Computed values

We ran r2SCAN on a Ru atom occupying a Fe lattice site in Hf2Fe3Pt [P6_3/mmc] (1 in 18) (remark: doubtful) and found that its density of states within about 0.4 eV of the Fermi energy is 0.827 states/eV per atom, its spin polarisation near the Fermi level is -8.70 %, its M_tot per cell is 13.75 μB and its max. atomic spin moment ms is 2.576 μB.

When VPd3Te8 [C2/m] is calculated with PBEsol (remark: not the ground state), the density of states within about 0.4 eV of the Fermi energy is 0.576 states/eV per atom, the spin polarisation near the Fermi level is 18.19 % and the max. atomic spin moment ms is 1.618 μB.

We ran HSE06 on Fe substituting for V in Nb4VC2N3 [P3m1] (1 in 4) and found that its density of states within about 0.4 eV of the Fermi energy is 0.268 states/eV per atom.

We ran PBEsol on a Ge atom occupying a Zn lattice site in tetragonal spinel ZnV2O4 (1 in 4) (remark: not the ground state) and found that its density of states within about 0.4 eV of the Fermi energy is 0.616 states/eV per atom, its spin polarisation near the Fermi level is 76.19 %, its M_tot per cell is 15.57 μB and its max. atomic spin moment ms is 1.568 μB.

We ran r2SCAN on a neutral Sn antisite on the Sb site in MnSnSb2O8 [Cmmm] (24-atom cell) (remark: not the ground state) and found that its density of states within about 0.4 eV of the Fermi energy is 0.124 states/eV per atom, its spin polarisation near the Fermi level is 92.45 %, its M_tot per cell is 8.982 μB and its max. atomic spin moment ms is 4.157 μB.

When a Pb atom occupying an In lattice site (site 2 of 2) in In3BiTe4 [Pmmn] (1 in 12) is calculated with PBEsol, the density of states within about 0.4 eV of the Fermi energy is 0.451 states/eV per atom.

When Ir2NiGa [Fm-3m] is calculated with optB88-vdW, the density of states within about 0.4 eV of the Fermi energy is 1.002 states/eV per atom, the spin polarisation near the Fermi level is -17.64 % and the max. atomic spin moment ms is 0.722 μB.

When güggenite (MgCu2O3) is calculated with WC, the density of states within about 0.4 eV of the Fermi energy is 0.355 states/eV per atom.

We ran HISS on BaAg2Al [P63/mmc] and found that its density of states within about 0.4 eV of the Fermi energy is 0.453 states/eV per atom.

When a Bi atom occupying a Ge lattice site in La3PdGa3Ge2 [P-62m] (25% Bi) is calculated with AM05, the density of states within about 0.4 eV of the Fermi energy is 0.481 states/eV per atom.

We ran PBEsol on Cd substituting for Nb in δ′-NbN [P63/mmc] (1 in 18) and found that its density of states within about 0.4 eV of the Fermi energy is 0.279 states/eV per atom.

When a Ni atom occupying a Ru lattice site in B2 TiRu [Pm-3m] (1 in 16) is calculated with MGGAC, the density of states within about 0.4 eV of the Fermi energy is 0.373 states/eV per atom.

When a neutral vacancy on the P sublattice (9-fold site) in ScRu6P4 [P-6m2] (33-atom cell) is calculated with r²SCAN+SOC, the density of states within about 0.4 eV of the Fermi energy is 0.616 states/eV per atom.

We ran mBEEF on NdIrInAl2Ga2 [P-4m2] and found that its density of states within about 0.4 eV of the Fermi energy is 0.445 states/eV per atom, its spin polarisation near the Fermi level is 35.59 % and its max. atomic spin moment ms is 2.910 μB.

When TiMo2Si2C5 [P3m1] is calculated with OFR2, the density of states within about 0.4 eV of the Fermi energy is 0.505 states/eV per atom.

When a Ge atom occupying a Ga lattice site in SrIn6Ga2 [P4/mmm] (1 in 8) is calculated with r2SCAN, the density of states within about 0.4 eV of the Fermi energy is 0.385 states/eV per atom.